Q: What does r²SCAN+rVV10 give for Cs2Ga2P2S9 in Pmn21?
A: The principal EFG component V_zz at the Ga site is -4.60 ×10²¹ V/m², the Ga quadrupolar asymmetry parameter η_Q is 0.86, the absolute value of the nuclear quadrupole coupling constant of gallium is 19.0 MHz and the Ga NQR frequency ν_NQR (highest line) is 10.6 MHz.

Q: What does r²SCAN+rVV10 shifted to the HSE06 gap give for the francium lanthanum sulfide FrLaS2 in R-3m?
A: The direct absorption onset at α = 1 μm⁻¹ is 3.46 eV, the theoretical excess of the optical onset over the energy gap is 0.18 eV, the direct absorption onset at α = 10 μm⁻¹ is 3.73 eV, the 589 nm absorption coefficient due to k-conserving transitions is 0.00 per μm and the ideal solar cell efficiency for a 0.5 μm thick absorber with direct absorption only is 1.3 %.

Task: estimate the r²SCAN+rVV10 result for TaClF8 in Pcca.
Answer: Ta 5d electron count per atom (filled states) 2.0, centre of gravity of the occupied Ta 5d states with respect to the top of the valence band -3.50 eV, Cl 3p electron count per atom (filled states) 3.4, centre of gravity of the occupied Cl 3p states with respect to the top of the valence band -4.46 eV, F 2p electron count per atom (filled states) 5.4 and centre of gravity of the occupied F 2p states with respect to the top of the valence band -2.49 eV

Q: What does r2SCAN meta-GGA give for Pd3AuSn2 in P-3m1?
A: The Drude plasma energy ħΩ_p is 6.17 eV, the root mean square (RMS) electron velocity on the Fermi surface is 7.89 ×10⁵ m/s, the product of resistivity and mean free path is 11.7 ×10⁻¹⁶ Ω m², the lowest free-carrier plasma energy is 5.19 eV, the plasma frequency along the direction where it is highest is 6.61 eV and the resistivity scaling figure of merit ρλ for the best axis is 10.3 ×10⁻¹⁶ Ω m².

Q: What does r2SCAN meta-GGA give for MgRu2Si in Fm-3m?
A: The CIELAB lightness L* is 61, the CIELAB a* is 17, the b* coordinate in CIELAB colour space is -13 and the C* is 21.

Q: What does r2SCAN meta-GGA give for intermetallic Hf6ZnBi2 in P-62m (remark: metallic, and in good metals electrons carry most of the heat)?
A: The Pugh's ductility index (B/G) is 1.90, the v_l is 3.87 km s⁻¹, the transverse speed of sound is 2.15 km s⁻¹, the average acoustic velocity is 2.40 km s⁻¹, the Debye temperature T_D is 255 K and the amorphous limit of the lattice thermal conductivity is 0.58 W/(m K).

Task: estimate the r²SCAN+rVV10 result for Sr3Sn2As4 in C2/c.
Answer: Pugh's ductility index (B/G) 1.65, v_l 3.95 km s⁻¹, transverse speed of sound 2.29 km s⁻¹, average acoustic velocity 2.54 km s⁻¹, Debye temperature T_D 244 K and amorphous limit of the lattice thermal conductivity 0.49 W/(m K)

Task: estimate the r2SCAN meta-GGA result for ZrRhAl in P-62m.
Answer: mean Bader basin volume V_Bader of Zr 14.1 Å³, mean Bader basin volume V_Bader of Rh 27.3 Å³ and mean Bader basin volume V_Bader of Al 10.0 Å³